Simulation summary

ωB97X-D3(BJ) gives the gas-phase reaction CH3CH2SH + cyclo[CH2SiH2CH2SiH2] → CH3CH2SSiH2CH2SiH2CH3 (second reactant: a molecular model of a carbosilane ring of two Si; surface modeled: a low-k organosilicate) a distance between the H and S atoms of the reacting bond in the first reactant of 1.34 Å, a Mayer bond order in reactant 1 of the H–S bond involved in the reaction of 0.97, an internuclear distance of the reacting Si–C bond in the second reactant of 1.89 Å, a Mayer bond order of the second reactant's reacting silicon–carbon bond of 1.03 and a Hirshfeld atomic charge of Si at the reaction center in reactant 2 of 0.34 e.
ωB97X-D3(BJ) gives the [CH3CH2SH···Si(NH2)4]‡ transition state on the gas-phase pathway to NH3 + Si(NH2)3(SCH2CH3) (singlet path; second reactant: a molecular model of an amino group; surface modeled: silicon nitride) a distance between the H and S atoms of the bond being broken of 2.01 Å, a H-S Mayer bond order (breaking bond) of 0.32, a distance between the Si and N atoms of the bond being broken of 1.88 Å, a Si-N Mayer bond order (breaking bond) of 0.77, a length of the developing hydrogen–nitrogen bond of 1.08 Å and a Mayer bond order of the incipient H···N bond of 0.77.
ωB97X-D3(BJ) gives the gas-phase reaction CH3CH2SH + cyclo[OSiH2OSiH2OSiH2OSiH2] → CH3CH2SSiH2OSiH2OSiH2OSiH2OH (second reactant: a molecular model of a siloxane ring of four Si; surface modeled: silica) a r(H···S) in the product (cleaved bond) of 2.39 Å, a Mayer bond index for the cleaved H-S bond in the product of 0.10, a d(H–O) of the new bond in the product of 0.97 Å, a Mayer bond index for the H-O bond formed in the product of 0.89, a d(Si–S) of the new bond in the product of 2.12 Å and a Mayer bond index for the Si-S bond formed in the product of 1.12.